Simulation summary

Crystal & Space group & System & Theory & Remark & Result \\
\hline
RbF(100) on a NaLuS$_2$(10$\bar{1}$4) substrate & - & - & r2SCAN+rVV10 & - & ideal work of separation 0.750 J m⁻²; shortest interatomic distance across the interface 2.19 angstrom; dipole-induced potential shift at the interface -3.16 eV \\
interface of NaTa$_{0.25}$Sb$_{0.75}$O$_3$ with AgNbO$_3$ on NdGaO$_3$(001) & - & - & a dielectric-dependent hybrid with spin–orbit coupling & this method failed a lab check: barrier for electrons & CBO (second layer − the first layer) -0.784 eV \\
PbS(100)/La$_2$O$_2$S(0001), coincidence cell 2 & - & - & r2SCAN+rVV10 with HSE06 band edges & - & VBO (film − the substrate) 1.55 eV; CBO (film − the substrate) -2.08 eV \\
Fe$_4$N(110) on an YAlO$_3$(001) substrate & - & - & r2SCAN+rVV10 & this method failed a lab check: work of separation & ideal work of separation 2.26 J m⁻² \\
AlN(11$\bar{2}$0) on an InBO$_3$(10$\bar{1}$1) substrate, coincidence cell 2 & - & - & r2SCAN+rVV10 & - & ideal work of separation 2.06 J m⁻²; shortest interatomic distance across the interface 1.59 angstrom; dipole-induced potential shift at the interface 0.0543 eV \\
Ba2YTaO6 & I4/m & - & r²SCAN & - & volume 15.1 Å^3/atom \\
V$_2$AlC(0001)/SnF$_4$(001) & - & - & r2SCAN+rVV10 with HSE06 band edges & this method failed a lab check: a barrier's change between two metals on one substrate & Schottky barrier Φ$_n$ -0.00242 eV; Schottky barrier Φ$_p$ 5.55 eV \\
RbF(100) on a La$_2$O$_2$S(01$\bar{1}$1) substrate & - & - & r2SCAN+rVV10 & - & ideal work of separation 0.473 J m⁻²; shortest interatomic distance across the interface 2.59 angstrom; dipole-induced potential shift at the interface -2.87 eV \\
HfC(100) on a HfB$_2$(0001) substrate, coincidence cell 3 & - & - & r2SCAN+rVV10 & - & ideal work of separation 3.43 J m⁻²; shortest interatomic distance across the interface 2.39 angstrom; work function of the film minus that of the substrate -0.698 eV \\
Ti(10$\bar{1}$0) on a La$_2$Pd$_2$O$_5$(110) substrate & - & - & r2SCAN+rVV10 & this method failed a lab check: work of separation & ideal work of separation 5.47 J m⁻² \\
Fm-3m KBr(100) on Cmc21 K2S3(010) & - & - & r2SCAN+rVV10 with HSE06 band edges & - & VBO (film − the substrate) -2.32 eV; CBO (film − the substrate) 0.824 eV \\
C2/c SrSiO3(10-1) on P21/c Ba3As14(001) & - & - & r2SCAN+rVV10 & - & ideal work of separation 0.356 J m⁻²; shortest interatomic distance across the interface 2.60 angstrom; dipole-induced potential shift at the interface -0.669 eV \\
SrTiO$_3$(100)/t-HfO$_2$(001) & - & - & r2SCAN+rVV10 with HSE06 band edges & - & VBO (film − the substrate) 1.03 eV; CBO (film − the substrate) -1.94 eV \\
P-3m1 MgI2(0001) on I41/amd YVO4(100) & - & - & r2SCAN+rVV10 & - & ideal work of separation 0.243 J m⁻²; shortest interatomic distance across the interface 3.28 angstrom; dipole-induced potential shift at the interface -0.0595 eV \\
Mo(110)/YTaO$_4$(010) & - & - & r2SCAN+rVV10 with HSE06 band edges & this method failed a lab check: a barrier's change between two metals on one substrate & Schottky barrier Φ$_n$ 0.647 eV; Schottky barrier Φ$_p$ 4.99 eV \\
NaSi$_2$N$_3$ & P3$_1$, #144 & - & G0W0 from r2SCAN & - & calculated lowest direct G₀W₀ quasiparticle gap including SOC 5.22 eV; smallest vertical gap minus band gap by single-shot GW including spin-orbit effects 0.01 eV \\
Al(110) on a MgV$_2$O$_6$(001) substrate & - & - & r2SCAN+rVV10 & - & shortest interatomic distance across the interface 1.78 angstrom; dipole-induced potential shift at the interface -0.298 eV \\
KBr(110) on a hexagonal CdSe(10$\bar{1}$0) substrate, coincidence cell 2 & - & - & r2SCAN+rVV10 & - & ideal work of separation 0.283 J m⁻²; shortest interatomic distance across the interface 2.72 angstrom; dipole-induced potential shift at the interface -1.37 eV \\
interface of In$_{0.875}$Ga$_{0.125}$As with Al$_{0.5625}$Ga$_{0.4375}$As$_{0.6875}$Sb$_{0.3125}$ on In$_{0.375}$Al$_{0.625}$As(001) & - & - & HSE06 with spin–orbit coupling & - & CBO (second layer − the first layer) 1.07 eV; VBO (first layer − the second layer) 0.0828 eV; calculated band gap of the first layer 0.376 eV; calculated band gap of the second layer 1.53 eV \\
Si0.125Ge0.875/GaP0.3125Sb0.6875 on In0.232Ga0.768As(110) & - & - & HSE06 with spin–orbit coupling & this method failed a lab check: barrier for electrons & CBO (second layer − the first layer) 0.336 eV \\
CdCl$_2$(0001) on a NaBiO$_3$(0001) substrate & - & - & r2SCAN+rVV10 & - & ideal work of separation 0.218 J m⁻²; shortest interatomic distance across the interface 2.81 angstrom; dipole-induced potential shift at the interface 0.202 eV \\
Be$_2$GeO$_4$ & I$\bar{4}$2d, #122 & partner: Ag(111) & r2SCAN+rVV10 & - & interfacial adhesion work W$_{adh}$ with Ag(111) at the r²SCAN+rVV10 level 0.44 J m⁻² \\
Pnma LaInO3(100) on Pnma GdScO3(001) & - & - & r2SCAN+rVV10 with HSE06 band edges & 4f levels left out & VBO (film − the substrate) -0.160 eV; CBO (film − the substrate) -2.09 eV \\
BaAgP(10$\bar{1}$0) on a tetragonal PbTiO$_3$(100) substrate & - & - & r2SCAN+rVV10 & - & ideal work of separation 0.604 J m⁻²; shortest interatomic distance across the interface 2.20 angstrom; dipole-induced potential shift at the interface -0.0945 eV \\